Calculated properties

HSE06 ΔSCF predicts that an O atom (bonded to 2 Si at 1.62 to 1.71 Å with an angle of 167°; 3.8 Å from the defect's centre; 0.1 Å into the amorphous SiO2 from the interface) at a Si vacancy (charge -1; spin moment 1 μB; 3.4 Å into the Si0.75Ge0.25 from the interface) in a stack of SiO$_{2}$/Si$_{0.75}$Ge$_{0.25}$(001) system with the in-plane lattice parameter fixed to that of Si (remark: atoms' shifts narrowly missed their lab check; one small model of the interface; the alloy is an ordered stand-in; the mean of any spin-split line; atoms move off their sites; a bond of the stack has broken; the defect has rebonded away from its first site) has an O 1s binding energy shift with respect to the same atom without the defect of -0.81 eV.
r2SCAN ΔSCF on HSE06 geometries gives an O atom (bonded to 2 Si at 1.61 to 1.65 Å with an angle of 153°; 3.5 Å from the defect's centre; 0.4 Å into the amorphous SiO2 from the interface) at a Si dangling bond (backed by three Si) (charge 0; spin moment 1 μB; 0.8 Å into the Si from the interface) in a stack of SiO$_{2}$/Si(001) interface (remark: atoms' shifts narrowly missed their lab check; one small model of the interface; the mean of any spin-split line) an O 1s binding energy shift with respect to the same atom without the defect of 0.00 eV.
HSE06 ΔSCF on r2SCAN+rVV10 geometries predicts that a surface O atom (bonded to 2 H and 2 La; donating an H bond to F, donating an H bond to O; 0.2 Å above the adsorbate-free surface's top heavy atom) beside the adsorbed product of the step O-H* + WF6 → O-WF5* + HF on hexagonal La$_{2}$O$_{3}$(0001) hydroxylated to 10.0 OH groups/nm² (coverage 0.83 × 10¹⁴ cm⁻²) (remark: its lab check passed, but had no case like this; one of several forms of this termination; the surface is metastable, as it has a lower form; the substrate's O line converged slowly; the product may have lower forms; a little less sure, as it converged slowly) has an O 1s BE shift from the substrate signal of 4.12 eV.
r2SCAN ΔSCF on HSE06 geometries gives an O atom (bonded to 4 Al at 1.75 to 2.23 Å; 2.5 Å from the defect's centre; 3.3 Å into the amorphous Al2O3 from the interface) at interstitial O (charge -2; 1.8 Å into the amorphous Al2O3 from the interface) in a stack of amorphous InGaZnO$_{4}$ capped with amorphous Al$_{2}$O$_{3}$ (remark: atoms' shifts narrowly missed their lab check; one small model of the interface; includes a wider rearrangement of the stack; atoms move off their sites) an O 1s BE shift (reference: mean peak position inside the amorphous Al$_{2}$O$_{3}$, defect absent) of -0.53 eV.
r2SCAN ΔSCF on HSE06+D3(BJ) geometries predicts that an O atom (bonded to 1 H at 0.97 Å and 2 Hf at 2.10 to 2.19 Å; bonded to the added H; 1.0 Å into the amorphous HfO2 from the interface) at Cl on S's site with added H (charge +2; 0.6 Å into the monolayer MoS2 from the interface) in a stack of HfO$_{2}$ (amorphous) on MoS$_{2}$ (monolayer) (remark: atoms' shifts narrowly missed their lab check; one small model of the interface) has an O 1s binding energy shift with respect to the same atom without the defect of 2.67 eV.
PBEsol ΔSCF on HSE06 geometries predicts that an O atom (bonded to 4 Ga at 1.97 to 2.14 Å; 0.2 Å from the defect's centre; 1.6 Å into the GaN from the interface at the Ga face (0001) of GaN) at an N vacancy (charge +3; 1.5 Å into the GaN from the interface at the Ga face (0001) of GaN) in a stack of Al$_{2}$O$_{3}$/GaN(0001) (remark: atoms' shifts narrowly missed their lab check; one small model of the interface; the glass has partly ordered; includes a wider rearrangement of the stack; atoms move off their sites) has an O 1s binding energy shift with respect to the same atom without the defect of 1.12 eV, an O 1s core-level shift in the initial-state approximation, with respect to the same atom in the absence of the defect of 2.12 eV and an O 1s chemical shift due to final-state effects, relative to the same atom in the defect-free system of -1.00 eV.
PBEsol ΔSCF on r2SCAN geometries gives the complex formed by C-site O and C-site S in 4H-SiC (P6$_{3}$mc) (4H polytype, charge 0, on the C site with 4 Si at 1.89 Å and the C site with 4 Si at 1.88 to 1.90 Å, atom: O with 2 Si at 1.62 to 1.67 Å, part of the defect) (remark: such values missed their lab check) an O 1s core-level shift with respect to O_C in the +2 charge state of -3.16 eV.
PBEsol ΔSCF on r2SCAN+rVV10 geometries predicts that an O atom (bonded to 3 Ir of the surface; one of 2 alike) of the adsorbed product of the step O2 → O* + O* (O2 dissociates at its O-O bond) on bare Ir(111) (coverage 0.98 per nm²) (remark: not checked against measurements; the product may have lower forms) has a work-function-corrected O 1s binding energy shift vs. O with 2 bonded H neighbours in H$_{2}$O vapour (Φ of the adsorbate-free surface added) of -3.80 eV.
LAK ΔSCF on r2SCAN geometries predicts that an O atom (of a hydroxyl; neighbours Zn at 1.96 Å (which has 3 O), In at 2.12 Å (6 O); H at 0.984 Å; 0.98 Å from the defect) at interstitial H (charge -1; as a hydroxyl; nearest metals Zn at 2.3 Å, Zn at 2.3 Å, Zn at 2.6 Å, Zn at 2.7 Å and In at 2.8 Å) in amorphous phase of In-Ga-Zn-O with 1:3:6 cation stoichiometry (remark: a learned potential made the glass; metals trap two of the electrons, and in HSE06 such forms are almost never as stable as charge +1; without the cell's charged background, about 0.2 eV higher per unit of positive charge) has an E$_{B}$(O 1s) − ⟨E$_{B}$(O 1s, defect-free film)⟩ of 0.48 eV.
PBEsol ΔSCF on HSE06+D3(BJ) geometries predicts that an O atom (bonded to 1 Hf at 1.78 Å; 0.0 Å from the defect's centre; 1.0 Å into the amorphous HfO2 from the interface) at an O dangling bond (backed by one Hf) (charge -1; 1.0 Å into the amorphous HfO2 from the interface) in a stack of HfO$_{2}$ (amorphous) on WSe$_{2}$ (monolayer) (remark: atoms' shifts narrowly missed their lab check; one small model of the interface) has an O 1s binding energy shift with respect to the same atom without the defect of -2.44 eV, an O 1s core-level shift in the initial-state approximation, with respect to the same atom in the absence of the defect of -1.59 eV and an O 1s chemical shift due to final-state effects, relative to the same atom in the defect-free system of -0.85 eV.
r2SCAN ΔSCF on HSE06 geometries predicts that an O atom (bonded to 3 Zr at 2.04 to 2.30 Å; 1.7 Å from the defect's centre; 5.6 Å into the amorphous ZrO2 from the interface) at an O vacancy (charge +2; 5.6 Å into the amorphous ZrO2 from the interface) in a stack of amorphous Al$_{2}$O$_{3}$ capped with amorphous ZrO$_{2}$ (remark: atoms' shifts narrowly missed their lab check; one small model of the interface; includes a wider rearrangement of the stack) has an O 1s BE shift (reference: mean peak position inside the amorphous ZrO$_{2}$, defect absent) of 0.26 eV.
PBEsol ΔSCF on HSE06 geometries predicts that an O atom (bonded to 1 Si at 1.59 Å and 1 Sb at 1.94 Å with an angle of 142°; bonded to the added Sb; 4.8 Å into the amorphous SiO2 from the interface at the Si face (0001) of 4H-SiC) at a Si dangling bond (backed by three O) with Sb in place of the Si (charge 0; 4.8 Å into the amorphous SiO2 from the interface at the Si face (0001) of 4H-SiC) in a stack of SiO2 on the polar faces of 4H-SiC (remark: atoms' shifts narrowly missed their lab check; one small model of the interface) has an O 1s BE shift (reference: mean peak position inside the amorphous SiO$_{2}$, defect absent) of -1.19 eV, an O 1s ΔBE (initial-state part, ref. mean BE inside a-SiO$_{2}$ without the defect) of -0.55 eV and a ΔBE(O 1s), final-state component, w.r.t. avg. BE inside defect-free a-SiO$_{2}$ of -0.64 eV.
HSE06 ΔSCF gives an O atom (bonded to 2 Ga at 1.81 to 1.91 Å and 1 Zn at 1.94 Å; 2.7 Å from the defect's centre; 2.3 Å into the amorphous In3GaZn2O8 from the interface) at an O vacancy with added NH (charge +3; spin moment 1 μB; 1.0 Å into the amorphous In3GaZn2O8 from the interface) in a stack of amorphous In$_{3}$GaZn$_{2}$O$_{8}$ capped with amorphous Al$_{2}$O$_{3}$ (remark: atoms' shifts narrowly missed their lab check; one small model of the interface; the mean of any spin-split line; includes a wider rearrangement of the stack; atoms move off their sites) an O 1s BE shift (reference: mean peak position inside the amorphous In$_{3}$GaZn$_{2}$O$_{8}$, defect absent) of 0.80 eV.
LAK ΔSCF on r2SCAN geometries gives an O atom (bonded to 4 Al at 1.83 to 2.09 Å; 4.0 Å from the defect's centre; 3.8 Å into the amorphous Al2O3 from the electrode's outer plane) at an O vacancy (3.8 Å into the amorphous Al2O3 from the electrode's outer plane) in a stack of W(110)/amorphous Al$_{2}$O$_{3}$/W(110) with an excess of 6.2 O atoms nm⁻² (remark: atoms' shifts narrowly missed their lab check; one small model of the interface; the stack has a lower, rebuilt form; includes a wider rearrangement of the stack; a lower structure may be missing; the shift's zero is unsure by a few tenths of an eV) an O 1s BE shift (reference: mean peak position in defect-free amorphous Al$_{2}$O$_{3}$, 3–5.5 Å from the metal) of 0.53 eV.
LAK ΔSCF on r2SCAN geometries predicts that an O atom (neighbours Ga at 1.85 Å (which has 3 O), Zn at 2.00 Å (4 O), Zn at 2.02 Å (4 O), Zn at 2.30 Å (4 O); 2.56 Å from the defect) at an O vacancy holding one H (charge +1; as H on metal; the missing O was bonded to 1 Ga and 3 Zn; nearest metals Ga at 1.7 Å, Zn at 2.0 Å, Zn at 2.3 Å, Zn at 2.4 Å and Zn at 3.4 Å) in a-GaZnO (Ga:Zn = 1:5) (remark: not checked against measurements; a learned potential made the glass; without the cell's charged background, about 0.2 eV higher per unit of positive charge) has an E$_{B}$(O 1s) − ⟨E$_{B}$(O 1s, defect-free film)⟩ of 0.55 eV.
r2SCAN ΔSCF gives an O atom (of a hydroxyl; neighbours Zn at 2.01 Å (which has 5 O), Ga at 2.16 Å (5 O), In at 2.31 Å (5 O); H at 0.967 Å; 0.97 Å from the defect) at interstitial H (charge -1; as a hydroxyl; nearest metals Zn at 2.4 Å, In at 2.5 Å, In at 2.5 Å, Ga at 2.7 Å and Ga at 2.7 Å) in amorphous phase of In-Ga-Zn-O with 2:3:1 cation stoichiometry (remark: a learned potential made the glass; metals trap two of the electrons, and in HSE06 such forms are almost never as stable as charge +1; without the cell's charged background, about 0.2 eV higher per unit of positive charge) an E$_{B}$(O 1s) − ⟨E$_{B}$(O 1s, defect-free film)⟩ of 1.03 eV.
all-electron r2SCAN ΔSCF on r2SCAN+rVV10 geometries predicts that an O atom (bonded to C) of gaseous propionic acid (EtCOOH) (molecule in vacuo) has a ΔBE(O 1s) vs. gas-phase H$_{2}$O (reference O bonded to 2 H) of -1.86 eV.
PBEsol ΔSCF on r2SCAN+rVV10 geometries gives an O atom (in C9H21O3Ti; bonded to C and Ti, and to In of the surface; one of 2 alike) of the adsorbed product of the step O-H* + Ti(OiPr)4 → O-Ti(OiPr)3* + iPrOH on (111) facet of In$_{2}$O$_{3}$ in the bixbyite structure, hydroxylated to 3.4 bridging OH per nm² (coverage 0.56 × 10¹⁴ cm⁻²) (remark: not checked against measurements; the product may have lower forms) an O 1s CLS relative to the O bonded to C and Ti in gas-phase titanium(IV) isopropoxide, Ti(OiPr)4 of -0.55 eV.
r2SCAN ΔSCF gives an O atom (neighbours Ga at 1.91 Å (which has 4 O), Zn at 1.98 Å (4 O), Zn at 2.12 Å (4 O), Zn at 2.13 Å (5 O); 2.46 Å from the defect) at an O vacancy (charge +2; the missing O was bonded to 1 In, 1 Ga and 2 Zn; nearest metals Zn at 1.5 Å, Ga at 2.3 Å, In at 2.4 Å, Ga at 3.2 Å and Zn at 3.3 Å) in InGaZnO$_{4}$ in a low-density amorphous state at 5.53 g/cm³ (remark: not checked against measurements; a learned potential made the glass; without the cell's charged background, about 0.2 eV higher per unit of positive charge) an E$_{B}$(O 1s) − ⟨E$_{B}$(O 1s, defect-free film)⟩ of 0.34 eV.
r2SCAN ΔSCF gives an O atom (neighbours Zn at 1.92 Å (which has 4 O), Zn at 1.97 Å (4 O), Zn at 1.99 Å (4 O), In at 2.22 Å (6 O); 3.55 Å from the defect) at an O vacancy (charge 0; the missing O was bonded to 4 Zn; nearest metals Zn at 1.6 Å, Zn at 1.7 Å, Zn at 1.8 Å, Zn at 2.4 Å and Zn at 3.4 Å) in amorphous In-Zn oxide (In:Zn = 1:2) (remark: not checked against measurements; a learned potential made the glass) an E$_{B}$(O 1s) − ⟨E$_{B}$(O 1s, defect-free film)⟩ of 0.16 eV.
HSE06 ΔSCF predicts that an O atom (bonded to 3 Al at 1.74 to 1.91 Å and 1 Zn at 2.05 Å; 2.4 Å from the defect's centre; 2.1 Å into the amorphous Al2O3 from the interface) at an O vacancy (charge 0; 0.1 Å into the amorphous Al2O3 from the interface) in a stack of amorphous InGaZn$_{4}$O$_{7}$ capped with amorphous Al$_{2}$O$_{3}$ (remark: atoms' shifts narrowly missed their lab check; one small model of the interface; includes a wider rearrangement of the stack) has an O 1s binding energy shift with respect to the same atom without the defect of -0.52 eV.
PBEsol ΔSCF on r2SCAN+rVV10 geometries gives an O atom (in C4H13N2OZr; bonded to H and Zr) of the adsorbed product of the step O-Zr(NMe2)3* + H2O → O-Zr(NMe2)2(OH)* + HNMe2 (earlier: Zr(NMe2)4 binds at O-H and loses NMe2 as HNMe2) on HfO$_{2}$($\bar{1}$11) (monoclinic, hydroxylated, 2.3 terminal OH nm⁻² + 2.3 bridging OH nm⁻²) (coverage 0.76 × 10¹⁴ cm⁻²) (remark: not checked against measurements; the product may have lower forms) a ΔBE(O 1s) vs. gas-phase H$_{2}$O (reference O bonded to 2 H) of -3.24 eV.
r2SCAN ΔSCF on r2SCAN+rVV10 geometries predicts that an O atom (bonded to H and Si, and to Rh of the surface) of intact adsorbed SiMe3(OH) on bare Rh(111) (coverage 1.01 per nm²) (remark: not checked against measurements) has a core-level O 1s binding-energy shift (relative to O bonded to H and Si in gaseous SiMe3(OH), after adding the adsorbate-free surface's work function) of -0.67 eV, an initial-state part of the O 1s shift (relative to O bonded to H and Si in gaseous SiMe3(OH), after adding the adsorbate-free surface's work function) of 2.28 eV and a final-state (screening) part of the O 1s shift (relative to O bonded to H and Si in gaseous SiMe3(OH), after adding the adsorbate-free surface's work function) of -2.95 eV.
PBEsol ΔSCF on r2SCAN geometries gives an O atom (bonded to 3 Hf at 1.99 to 2.04 Å; 2.5 Å from the defect's centre; 4.7 Å into the amorphous HfO2 from the electrode's outer plane) at an O vacancy (3.8 Å into the amorphous HfO2 from the electrode's outer plane) in a stack of amorphous HfO$_{2}$ sandwiched between Ti$_{3}$AlC(001) electrodes (remark: atoms' shifts narrowly missed their lab check; one small model of the interface; the stack's own moments are left out) an O 1s binding energy shift with respect to the same atom without the defect of -0.15 eV, an O 1s core-level shift in the initial-state approximation, with respect to the same atom in the absence of the defect of 0.02 eV and an O 1s chemical shift due to final-state effects, relative to the same atom in the defect-free system of -0.17 eV.
r2SCAN ΔSCF predicts that Al on Y's site next to Ge on Y's site in cubic Y2O3 (Ia-3) (charge -1, on the Y site with 6 O at 2.25 to 2.33 Å and the Y site with 6 O at 2.28 Å, atom: O with 1 Al at 1.80 Å and 2 Y at 2.28 to 2.40 Å, 1.8 Å from the defect) (remark: such values missed their lab check) has an O 1s core-level shift (CLS) referenced to the ideal bulk crystal of -0.75 eV, an initial-state O 1s binding-energy shift with respect to the pristine crystal of -0.81 eV and a final-state relaxation contribution to the O 1s BE shift from the perfect-lattice value of 0.06 eV.
r2SCAN ΔSCF on HSE06 geometries gives an O atom (bonded to 3 Al at 1.77 to 1.97 Å; 2.3 Å from the defect's centre; 5.2 Å into the amorphous Al2O3 from the interface) at an O vacancy (charge +2; 6.7 Å into the amorphous Al2O3 from the interface) in a stack of Al$_{2}$O$_{3}$/Si(001) interface (remark: atoms' shifts narrowly missed their lab check; one small model of the interface; includes a wider rearrangement of the stack; atoms move off their sites) an O 1s BE shift (reference: mean peak position inside the amorphous Al$_{2}$O$_{3}$, defect absent) of 0.14 eV.
LAK ΔSCF on r2SCAN geometries predicts that an O atom (of a hydroxyl; neighbours Zn at 1.96 Å (which has 5 O), Zn at 2.03 Å (4 O), In at 2.56 Å (4 O); H at 0.974 Å; 0.97 Å from the defect) at interstitial H (charge -1; as a hydroxyl; nearest metals Zn at 2.4 Å, Zn at 2.4 Å, Zn at 2.4 Å, Ga at 2.6 Å and In at 2.7 Å) in amorphous phase of In-Ga-Zn-O with 1:3:2 cation stoichiometry (remark: a learned potential made the glass; metals trap two of the electrons, and in HSE06 such forms are almost never as stable as charge +1; includes a lasting rearrangement of the glass; without the cell's charged background, about 0.2 eV higher per unit of positive charge) has an E$_{B}$(O 1s) − ⟨E$_{B}$(O 1s, defect-free film)⟩ of 0.53 eV.
HSE06 ΔSCF on r2SCAN geometries predicts that an O atom (neighbours Zn at 1.89 Å (which has 4 O), Zn at 1.92 Å (4 O), Zn at 1.94 Å (3 O), Zn at 2.14 Å (4 O); 3.03 Å from the defect) at interstitial H (charge -1; as H on metal; nearest metals Zn at 1.6 Å, Zn at 2.0 Å, Zn at 2.7 Å, Zn at 2.9 Å and Zn at 3.0 Å) in amorphous Ga-Zn oxide (Ga:Zn = 1:2) (remark: not checked against measurements; a learned potential made the glass; usually not the lowest form at this charge; includes a lasting rearrangement of the glass; without the cell's charged background, about 0.2 eV higher per unit of positive charge) has an E$_{B}$(O 1s) − ⟨E$_{B}$(O 1s, defect-free film)⟩ of -0.14 eV.
HSE06 ΔSCF on r2SCAN+rVV10 geometries gives an O atom (bonded to H and C, and to Ti of the surface; donating an H bond to F) of intact adsorbed MeOH on fluorinated anatase TiO2(101), with 5.2 terminal F and 5.2 bridging F per nm² (coverage 0.86 per nm²) (remark: not checked against measurements) a chemical shift ΔE$_{b}$ of the O 1s binding energy relative to O bound to H and C in gaseous methyl alcohol of 0.91 eV.
PBEsol ΔSCF on r2SCAN geometries predicts that the complex formed by Ga-site Mg and O-site S in beta-Ga$_{2}$O$_{3}$ (charge +1, on the Ga site with 6 O at 1.94 to 2.07 Å and the O site with 3 Ga at 1.84 to 1.94 Å, atom: O with 1 S at 1.70 Å and 2 Ga at 1.96 to 2.18 Å, 1.7 Å from the defect) (remark: such values missed their lab check) has an O 1s XPS chemical shift vs. the equivalent site in the defect-free crystal of 2.07 eV and an O 1s BE shift referenced to the mean over O sites in the pristine host of 1.86 eV.
r2SCAN ΔSCF on r2SCAN+rVV10 geometries predicts that an O atom (bonded to H and O, and to Ga of the surface) of intact adsorbed H2O2 on pristine In$_{0.5}$Ga$_{0.5}$As (110) facet (coverage 0.69 × 10¹⁴ cm⁻²) (remark: not checked against measurements; the alloy is an ordered stand-in; at best metastable, as a reacted form is lower; less sure, as electrons probably drifted into a level that the hole pulls down) has an O 1s BE shift (ref. O bound to H and O in H$_{2}$O$_{2}$ gas) of -2.24 eV and a final-state term of the O 1s core-level binding energy shift relative to the free H$_{2}$O$_{2}$ molecule, O bonded to H and O of -3.75 eV.
HSE06 ΔSCF on r2SCAN geometries gives the complex formed by As-site O and Ga-site Sn in zinc-blende GaAs (F$\bar{4}$3m) (charge 0, atom: O with 3 Ga at 2.00 Å, part of the defect) (remark: such values missed their lab check; one k-point can split like atoms by about 0.3 eV) an O 1s core-level shift with respect to O_As in the +1 charge state of -0.59 eV.